Calculated properties

Compound; Symmetry; Case; Functional; Remark; Result
tetragonal SrNbPS2; No. 123; -; PBEsol+DMFT; -; "largest local d moment surviving at long times in the paramagnet 0.072 μ_B; maximum short-time (τ = 0) d-shell moment 1.692 μ_B; m*/m_band 1.036"
tetragonal VCu8; No. 139; +3% uniaxial deformation along [001]; DFT (PBEsol); not the ground state; "a 7.521 angstrom; unit-cell parameter c 3.735 angstrom; crystal density 8.793 g/cm³; mean distance to the closest neighbouring atom 2.491 angstrom; minimum first-shell distance around Cu 2.478 angstrom; longest Cu bond length in the first coordination shell 2.586 angstrom"
Mg2Hg2ZnTe5; I-4m2; -1% biaxial strain in the (001) plane; SevenNet-l3i5 (machine-learned potential); -; mean atomic volume 34.3 Å³/atom
TiSnPtSe6; P312; -; LAK; doubtful: it includes the strain energy of another functional's geometry; E_form -0.60 eV per atom
trigonal Lu3Cu3SeS5; No. 157; -; r2SCAN meta-GGA; -; hole effective mass (harmonic mean over directions) 0.546 m_0
TaMo2Se4Te2; P3m1; -; SCAN+rVV10; -; computed bandgap 0.00 eV
AgBi2S3Cl; P21/m; -1% biaxial strain in the (001) plane; PET-OMAD-S (machine-learned potential); -; "strain energy E_s 0.919 meV/atom; average of the two in-plane principal stresses (tension taken as positive) -0.662 GPa"
monoclinic Sn3O4; No. 14; -0.75% uniaxial deformation along [001]; LAK; -; computed lowest direct bandgap 2.444 eV
V4IrNi3; R-3m; at 3 GPa; DFT (PBEsol); -; "a 4.091 angstrom; unit-cell parameter c 20.04 angstrom; crystal density 9.812 g/cm³; mean distance to the closest neighbouring atom 2.380 angstrom; minimum first-shell distance around Ir 2.600 angstrom; longest Ir bond length in the first coordination shell 2.720 angstrom"
triclinic Zr2Ti2Fe2As3; No. 1; -; SevenNet-l3i5 (machine-learned potential); -; mean atomic volume 15.8 Å³/atom
tetragonal CSe2; No. 136; at 1.5 GPa; rev-vdW-DF2; -; mean atomic volume 25.6 Å³/atom
hexagonal Mg3Y3RhCuZn; No. 189; -; r2SCAN meta-GGA; -; "crystal density 4.901 g/cm³; mean distance to the closest neighbouring atom 2.821 angstrom; a 7.445 angstrom; unit-cell parameter c 8.067 angstrom"
TaTi2; P63/mmc; -; r2SCAN meta-GGA; -; density of states N(E) averaged over approximately E_F ± 0.4 eV 1.634 states/eV per atom
cubic RuNiPtGa; No. 216; -; r2SCAN meta-GGA; -; "density of states N(E) averaged over approximately E_F ± 0.2 eV 1.454 states/eV per atom; ⟨v_F⟩ 1.606 10⁵ m/s"
tetragonal MnF2; No. 125; -; HSE06 hybrid DFT; doubtful; hole effective mass (harmonic mean over directions) 8.245 m_0
C4H12Cl2CuN20; P4nc; -; HISS; -; computed bandgap 4.60 eV
fluorite-type PtSn2; Fm-3m; +6.75% shear strain between [110] and [001]; DFT (PBEsol); -; "density of states N(E) averaged over approximately E_F ± 0.2 eV 0.370 states/eV per atom; ⟨v_F⟩ 8.163 10⁵ m/s; strain energy E_s 9.306 meV/atom; τ 1.806 GPa"
trigonal Mn2Rh3Ge; No. 164; at 9 GPa; rVV10; -; computed bandgap 0.00 eV
hexagonal VGe2; No. 180; -; GAM; -; mean atomic volume 14.0 Å³/atom
ScWCo; Imma; -; DFT (PBEsol); doubtful; "mean distance to the closest neighbouring atom 2.658 angstrom; unit-cell parameter c 7.030 angstrom"
Y4Ag4Se3STe4; Pm; -; MN12-SX; -; computed lowest direct bandgap 2.412 eV
monoclinic Li2CdPbO4; No. 10; -; TPSSh; -; computed bandgap 1.50 eV
tetragonal VMo2SiN2; No. 99; -; HSE06 hybrid DFT; -; density of states N(E) averaged over approximately E_F ± 0.2 eV 0.315 states/eV per atom
rhombohedral HfWS3Se; No. 160; in the TiWS3Se lattice; rVV10; -; density of states N(E) averaged over approximately E_F ± 0.2 eV 0.250 states/eV per atom